Calculated properties

ωB97M-V/SMD//B3LYP-D4 predicts that the Ge-Ge bond-breaking attack of HF2⁻(aq) on the Ge(GeH3)2F-GeH3 cluster model of germanium (3 further explicit waters, etchant at 1 mol/L, associative path) (remark: this method missed its lab check; ωB97M-V's barriers for Ge and SiGe are far above those from measured etch rates) has a gas-phase electronic part of the Gibbs energy barrier at 25 °C of 20.1 kJ/mol, a continuum solvation part of the Gibbs energy barrier at 25 °C of 45.8 kJ/mol, a zero-point part of the Gibbs energy barrier at 25 °C of 3.7 kJ/mol, a thermal enthalpy part of the Gibbs energy barrier at 25 °C of 2.0 kJ/mol and an entropic (-TΔS) part of the Gibbs energy barrier at 25 °C of 52.0 kJ/mol.

ωB97M-V/SMD//B3LYP-D4 gives the splitting of the Si–N linkage of Si(OSiH3)2(NH2)-NHSiH3 (a molecular model of silicon oxynitride) by a molecule of HF in aqueous media (3 further explicit waters, etchant at 1 mol/L, associative path) (remark: this method missed its lab check; probably overstates the barrier, as another protonated group would leave first; ωB97M-V's Si-N barriers are far below those from measured etch rates) a gas-phase electronic part of the Gibbs energy barrier at 25 °C of 39.4 kJ/mol, a continuum solvation part of the Gibbs energy barrier at 25 °C of 28.7 kJ/mol, a zero-point part of the Gibbs energy barrier at 25 °C of -16.0 kJ/mol, a thermal enthalpy part of the Gibbs energy barrier at 25 °C of -4.1 kJ/mol and an entropic (-TΔS) part of the Gibbs energy barrier at 25 °C of 8.6 kJ/mol.

ωB97M-V/SMD//B3LYP-D4 predicts that aqueous-phase scission of the germanium–oxygen bond in GeCl3-OGeH3 (a molecular model for GeO2) by HCl (3 further explicit waters, etchant at 1 mol/L, its parts already together, associative path) (remark: this method missed its lab check) has a gas-phase electronic part of the Gibbs energy barrier at 25 °C of -88.3 kJ/mol, a continuum solvation part of the Gibbs energy barrier at 25 °C of 83.8 kJ/mol, a zero-point part of the Gibbs energy barrier at 25 °C of 5.3 kJ/mol, a thermal enthalpy part of the Gibbs energy barrier at 25 °C of 4.9 kJ/mol and an entropic (-TΔS) part of the Gibbs energy barrier at 25 °C of 46.3 kJ/mol.

ωB97M-V/SMD//B3LYP-D4 gives HF2⁻-mediated Ga–N bond scission in the GaN model cluster Ga(OH)2(H2O)-NHGa(OH)2(H2O) in water (3 further explicit waters, etchant at 1 mol/L, a path on which the metal first binds the new group) (remark: this method missed its lab check; the metal has fewer neighbors than in many solids, so may react far more easily than its film; the metal may hold too few waters; ωB97M-V's barriers on metals are below measured ones; forms with a further bridge, which can be much lower, were left out) a gas-phase electronic part of the Gibbs energy barrier at 25 °C of 47.6 kJ/mol, a continuum solvation part of the Gibbs energy barrier at 25 °C of 24.6 kJ/mol, a zero-point part of the Gibbs energy barrier at 25 °C of -10.1 kJ/mol, a thermal enthalpy part of the Gibbs energy barrier at 25 °C of -0.9 kJ/mol and an entropic (-TΔS) part of the Gibbs energy barrier at 25 °C of 1.6 kJ/mol.

ωB97M-V/SMD//B3LYP-D4 gives the H3PO4-aided breaking of the Si-Si bond by H2O under aqueous conditions in silicon modeled as the cluster Si(SiH3)2(OH)-SiH3 (3 further explicit waters, etchant at 1 mol/L, direct path with no adduct) (remark: this method missed its lab check) a gas-phase electronic part of the Gibbs energy barrier at 25 °C of 73.1 kJ/mol, a continuum solvation part of the Gibbs energy barrier at 25 °C of -6.8 kJ/mol, a zero-point part of the Gibbs energy barrier at 25 °C of 1.1 kJ/mol, a thermal enthalpy part of the Gibbs energy barrier at 25 °C of -2.8 kJ/mol and an entropic (-TΔS) part of the Gibbs energy barrier at 25 °C of 60.1 kJ/mol.

ωB97M-V/SMD//B3LYP-D4 predicts that HF2⁻-mediated Ge–Si bond scission in the SiGe model cluster Ge(GeH3)(SiH3)(OH)-SiH3 in water (3 further explicit waters, etchant at 1 mol/L, direct path with no adduct) (remark: this method missed its lab check; rough, as its top isn't a saddle; ωB97M-V's barriers for Ge and SiGe are far above those from measured etch rates) has a gas-phase electronic part of the Gibbs energy barrier at 25 °C of 5.2 kJ/mol, a continuum solvation part of the Gibbs energy barrier at 25 °C of 73.4 kJ/mol, a zero-point part of the Gibbs energy barrier at 25 °C of 6.0 kJ/mol, a thermal enthalpy part of the Gibbs energy barrier at 25 °C of -1.6 kJ/mol and an entropic (-TΔS) part of the Gibbs energy barrier at 25 °C of 59.7 kJ/mol.

ωB97M-V/SMD//B3LYP-D4 predicts that cleavage of the Si–O bond in Si(CH3)3-OSiH3, a molecular model of low-k organosilicate glass, by aqueous HCl (3 further explicit waters, etchant at 1 mol/L, its parts already together, direct path with no adduct) (remark: this method missed its lab check) has a gas-phase electronic part of the Gibbs energy barrier at 25 °C of -11.7 kJ/mol, a continuum solvation part of the Gibbs energy barrier at 25 °C of 46.7 kJ/mol, a zero-point part of the Gibbs energy barrier at 25 °C of 4.8 kJ/mol, a thermal enthalpy part of the Gibbs energy barrier at 25 °C of 4.7 kJ/mol and an entropic (-TΔS) part of the Gibbs energy barrier at 25 °C of 42.6 kJ/mol.

ωB97M-V/SMD//B3LYP-D4 predicts that the aqueous cleavage of the Ge-O bond of Ge(OH)3-OSiH3 (a cluster model of SiGe's oxide) by HF2⁻ with NH4⁺ (3 further explicit waters, etchant at 1 mol/L, its parts already together, associative path) (remark: this method missed its lab check; the vibrations don't confirm a saddle) has a gas-phase electronic part of the Gibbs energy barrier at 25 °C of -57.2 kJ/mol, a continuum solvation part of the Gibbs energy barrier at 25 °C of 11.6 kJ/mol, a zero-point part of the Gibbs energy barrier at 25 °C of 15.3 kJ/mol, a thermal enthalpy part of the Gibbs energy barrier at 25 °C of -2.8 kJ/mol and an entropic (-TΔS) part of the Gibbs energy barrier at 25 °C of 61.7 kJ/mol.

ωB97M-V/SMD//B3LYP-D4 gives hydrolysis of the Si–N bond in the silicon nitride cluster model Si(NH2)3-NH2 by water in aqueous solution (3 further explicit waters, in pure water, associative path) (remark: this method missed its lab check; ωB97M-V's Si-N barriers are far below those from measured etch rates) a gas-phase electronic part of the Gibbs energy barrier at 25 °C of 34.0 kJ/mol, a continuum solvation part of the Gibbs energy barrier at 25 °C of -6.7 kJ/mol, a zero-point part of the Gibbs energy barrier at 25 °C of 5.0 kJ/mol, a thermal enthalpy part of the Gibbs energy barrier at 25 °C of -0.9 kJ/mol and an entropic (-TΔS) part of the Gibbs energy barrier at 25 °C of 43.4 kJ/mol.

ωB97M-V/SMD//B3LYP-D4 gives the oxidative attack of H2O2 on the Si–Sn bond of the SiH2(OH)–SnH3 cluster model of SiGeSn in water (3 further explicit waters, etchant at 1 mol/L, multistep oxidation) (remark: this method missed its lab check; a lower path may exist) a gas-phase electronic part of the Gibbs energy barrier at 25 °C of 11.0 kJ/mol, a continuum solvation part of the Gibbs energy barrier at 25 °C of 17.4 kJ/mol, a zero-point part of the Gibbs energy barrier at 25 °C of 0.9 kJ/mol, a thermal enthalpy part of the Gibbs energy barrier at 25 °C of -2.7 kJ/mol and an entropic (-TΔS) part of the Gibbs energy barrier at 25 °C of 55.8 kJ/mol.

ωB97M-V/SMD//B3LYP-D4 predicts that the HF-aided breaking of the Si-Si bond by H2O under aqueous conditions in silicon modeled as the cluster SiH(SiH3)2-SiH3 (3 further explicit waters, etchant at 1 mol/L, direct path with no adduct) (remark: this method missed its lab check) has a gas-phase electronic part of the Gibbs energy barrier at 25 °C of 165.3 kJ/mol, a continuum solvation part of the Gibbs energy barrier at 25 °C of -56.2 kJ/mol, a zero-point part of the Gibbs energy barrier at 25 °C of -8.6 kJ/mol, a thermal enthalpy part of the Gibbs energy barrier at 25 °C of -1.0 kJ/mol and an entropic (-TΔS) part of the Gibbs energy barrier at 25 °C of 54.1 kJ/mol.

ωB97M-V/SMD//B3LYP-D4 predicts that the F⁻-assisted reaction Si(OH)3-OSi(OH)3 + H2O (aq, Si-O cleavage, SiO2 cluster model) (3 further explicit waters, etchant at 1 mol/L, associative path) (remark: this method missed its lab check) has a gas-phase electronic part of the Gibbs energy barrier at 25 °C of 56.0 kJ/mol, a continuum solvation part of the Gibbs energy barrier at 25 °C of 6.4 kJ/mol, a zero-point part of the Gibbs energy barrier at 25 °C of -1.7 kJ/mol, a thermal enthalpy part of the Gibbs energy barrier at 25 °C of -3.7 kJ/mol and an entropic (-TΔS) part of the Gibbs energy barrier at 25 °C of 7.6 kJ/mol.

ωB97M-V/SMD//B3LYP-D4 gives aqueous-phase rupture of the Ge–Si linkage in Ge(SiH3)(OH)2-SiH3, a cluster mimicking SiGe, by a pair of HF molecules (3 further explicit waters, etchant at 1 mol/L, its parts already together, direct path with no adduct) (remark: this method missed its lab check; ωB97M-V's barriers for Ge and SiGe are far above those from measured etch rates) a gas-phase electronic part of the Gibbs energy barrier at 25 °C of 97.9 kJ/mol, a continuum solvation part of the Gibbs energy barrier at 25 °C of -5.9 kJ/mol, a zero-point part of the Gibbs energy barrier at 25 °C of 3.0 kJ/mol, a thermal enthalpy part of the Gibbs energy barrier at 25 °C of -2.5 kJ/mol and an entropic (-TΔS) part of the Gibbs energy barrier at 25 °C of 59.2 kJ/mol.

ωB97M-V/SMD//B3LYP-D4 gives the aqueous wet-etch step in which water, with help from H3PO4, breaks the Si-O bond of the low-k OSG model Si(CH3)(OH)2-OSi(OH)3 (3 further explicit waters, etchant at 1 mol/L, direct path with no adduct) (remark: this method missed its lab check) a gas-phase electronic part of the Gibbs energy barrier at 25 °C of -56.1 kJ/mol, a continuum solvation part of the Gibbs energy barrier at 25 °C of 65.4 kJ/mol, a zero-point part of the Gibbs energy barrier at 25 °C of 11.4 kJ/mol, a thermal enthalpy part of the Gibbs energy barrier at 25 °C of -6.3 kJ/mol and an entropic (-TΔS) part of the Gibbs energy barrier at 25 °C of 71.4 kJ/mol.

ωB97M-V/SMD//B3LYP-D4 gives the aqueous cleavage of the Hf-O bond of Hf(OH)3-OTi(OH)3 (a cluster model of doped or mixed HfO2) by HF with H3O⁺ (3 further explicit waters, etchant at 1 mol/L, its parts already together, a path on which the metal first binds the new group) (remark: this method missed its lab check; rough, as its top isn't a saddle; the metal has fewer neighbors than in many solids, so may react far more easily than its film; the metal may hold too few waters; ωB97M-V's barriers on metals are below measured ones; forms with a further bridge, which can be much lower, were left out) a gas-phase electronic part of the Gibbs energy barrier at 25 °C of 117.5 kJ/mol, a continuum solvation part of the Gibbs energy barrier at 25 °C of -33.8 kJ/mol, a zero-point part of the Gibbs energy barrier at 25 °C of -10.4 kJ/mol, a thermal enthalpy part of the Gibbs energy barrier at 25 °C of -2.3 kJ/mol and an entropic (-TΔS) part of the Gibbs energy barrier at 25 °C of 3.2 kJ/mol.

ωB97M-V/SMD//B3LYP-D4 gives the reaction in which H2SO5 oxidises the Ge–Ge bond of the germanium model fragment GeH2(GeH3)-GeH3 in an aqueous medium (3 further explicit waters, etchant at 1 mol/L, its parts already together, one-step oxidation) (remark: this method missed its lab check; B3LYP-D4 and ωB97M-V disagree, so the saddle may be misplaced; probably too high, as this functional overestimates saddles with a long O-O bond; ωB97M-V's barriers for Ge and SiGe are far above those from measured etch rates) a gas-phase electronic part of the Gibbs energy barrier at 25 °C of 83.8 kJ/mol, a continuum solvation part of the Gibbs energy barrier at 25 °C of 12.9 kJ/mol, a zero-point part of the Gibbs energy barrier at 25 °C of -1.1 kJ/mol, a thermal enthalpy part of the Gibbs energy barrier at 25 °C of 2.9 kJ/mol and an entropic (-TΔS) part of the Gibbs energy barrier at 25 °C of 48.3 kJ/mol.

ωB97M-V/SMD//B3LYP-D4 gives B–F bond cleavage in [B(OH)3–F]⁻ via acid hydrolysis with aqueous H3O⁺ (3 further explicit waters, etchant at 1 mol/L, dissociative path) (remark: this method missed its lab check) a gas-phase electronic part of the Gibbs energy barrier at 25 °C of 70.0 kJ/mol, a continuum solvation part of the Gibbs energy barrier at 25 °C of -28.1 kJ/mol, a zero-point part of the Gibbs energy barrier at 25 °C of -4.3 kJ/mol, a thermal enthalpy part of the Gibbs energy barrier at 25 °C of -2.6 kJ/mol and an entropic (-TΔS) part of the Gibbs energy barrier at 25 °C of 5.7 kJ/mol.

ωB97M-V/SMD//B3LYP-D4 predicts that the aqueous cleavage of the Ge-H bond of Ge(SiH3)3-H (a cluster model of SiGe) by OH⁻ (3 further explicit waters, etchant at 1 mol/L, direct path with no adduct) (remark: this method missed its lab check; ωB97M-V's barriers for Ge and SiGe are far above those from measured etch rates) has a gas-phase electronic part of the Gibbs energy barrier at 25 °C of 31.5 kJ/mol, a continuum solvation part of the Gibbs energy barrier at 25 °C of 49.7 kJ/mol, a zero-point part of the Gibbs energy barrier at 25 °C of -6.3 kJ/mol, a thermal enthalpy part of the Gibbs energy barrier at 25 °C of 1.3 kJ/mol and an entropic (-TΔS) part of the Gibbs energy barrier at 25 °C of 49.4 kJ/mol.

ωB97M-V/SMD//B3LYP-D4 gives the aqueous cleavage of the Si-N bond of Si(OSiH3)2(NH2)-NHSiH3 (a cluster model of silicon oxynitride) by acid hydrolysis with H3O⁺ (3 further explicit waters, etchant at 1 mol/L, associative path) (remark: this method missed its lab check; ωB97M-V's Si-N barriers are far below those from measured etch rates) a gas-phase electronic part of the Gibbs energy barrier at 25 °C of -100.6 kJ/mol, a continuum solvation part of the Gibbs energy barrier at 25 °C of 38.8 kJ/mol, a zero-point part of the Gibbs energy barrier at 25 °C of 22.8 kJ/mol, a thermal enthalpy part of the Gibbs energy barrier at 25 °C of -5.1 kJ/mol and an entropic (-TΔS) part of the Gibbs energy barrier at 25 °C of 67.8 kJ/mol.

ωB97M-V/SMD//B3LYP-D4 predicts that aqueous-phase scission of the germanium–oxygen bond in GeCl2(OH)-OGeH3 (a molecular model for GeO2) by HF (3 further explicit waters, etchant at 1 mol/L, associative path) (remark: this method missed its lab check; the vibrations don't confirm a saddle) has a gas-phase electronic part of the Gibbs energy barrier at 25 °C of -48.2 kJ/mol, a continuum solvation part of the Gibbs energy barrier at 25 °C of 30.6 kJ/mol, a zero-point part of the Gibbs energy barrier at 25 °C of 6.8 kJ/mol, a thermal enthalpy part of the Gibbs energy barrier at 25 °C of 1.0 kJ/mol and an entropic (-TΔS) part of the Gibbs energy barrier at 25 °C of 50.7 kJ/mol.

ωB97M-V/SMD//B3LYP-D4 gives OH⁻-mediated Si–Ge bond scission in the SiGe model cluster SiH(OH)2-GeH3 in water (3 further explicit waters, etchant at 1 mol/L, associative path) (remark: this method missed its lab check; ωB97M-V's barriers for Ge and SiGe are far above those from measured etch rates) a gas-phase electronic part of the Gibbs energy barrier at 25 °C of 41.8 kJ/mol, a continuum solvation part of the Gibbs energy barrier at 25 °C of 7.1 kJ/mol, a zero-point part of the Gibbs energy barrier at 25 °C of -3.9 kJ/mol, a thermal enthalpy part of the Gibbs energy barrier at 25 °C of -1.5 kJ/mol and an entropic (-TΔS) part of the Gibbs energy barrier at 25 °C of 1.7 kJ/mol.

ωB97M-V/SMD//B3LYP-D4 predicts that H2PO4⁻-assisted hydrolysis of the Si–N bond in Si(NHSiH3)3-NH2 (a silicon nitride cluster model) in aqueous solution (3 further explicit waters, etchant at 1 mol/L, associative path) (remark: this method missed its lab check; ωB97M-V's Si-N barriers are far below those from measured etch rates) has a gas-phase electronic part of the Gibbs energy barrier at 25 °C of 3.7 kJ/mol, a continuum solvation part of the Gibbs energy barrier at 25 °C of 64.2 kJ/mol, a zero-point part of the Gibbs energy barrier at 25 °C of -11.4 kJ/mol, a thermal enthalpy part of the Gibbs energy barrier at 25 °C of -3.6 kJ/mol and an entropic (-TΔS) part of the Gibbs energy barrier at 25 °C of 6.5 kJ/mol.

ωB97M-V/SMD//B3LYP-D4 predicts that HF2⁻-mediated Ge–Si bond scission in the SiGe model cluster Ge(OH)3-SiH3 in water (3 further explicit waters, etchant at 1 mol/L, associative path) (remark: this method missed its lab check; ωB97M-V's barriers for Ge and SiGe are far above those from measured etch rates) has a gas-phase electronic part of the Gibbs energy barrier at 25 °C of -3.1 kJ/mol, a continuum solvation part of the Gibbs energy barrier at 25 °C of 113.8 kJ/mol, a zero-point part of the Gibbs energy barrier at 25 °C of -7.4 kJ/mol, a thermal enthalpy part of the Gibbs energy barrier at 25 °C of -4.7 kJ/mol and an entropic (-TΔS) part of the Gibbs energy barrier at 25 °C of 63.1 kJ/mol.

ωB97M-V/SMD//B3LYP-D4 gives the aqueous cleavage of the Ti-N bond of Ti(OOH)(OH)2-NHTi(OH)3 (a cluster model of titanium nitride in peroxide) by F⁻ (3 further explicit waters, etchant at 1 mol/L, a path on which the metal first binds the new group) (remark: this method missed its lab check; the metal has fewer neighbors than in many solids, so may react far more easily than its film; the metal may hold too few waters; ωB97M-V's barriers on metals are below measured ones; forms with a further bridge, which can be much lower, were left out) a gas-phase electronic part of the Gibbs energy barrier at 25 °C of -168.2 kJ/mol, a continuum solvation part of the Gibbs energy barrier at 25 °C of 96.5 kJ/mol, a zero-point part of the Gibbs energy barrier at 25 °C of 32.7 kJ/mol, a thermal enthalpy part of the Gibbs energy barrier at 25 °C of -12.1 kJ/mol and an entropic (-TΔS) part of the Gibbs energy barrier at 25 °C of 84.2 kJ/mol.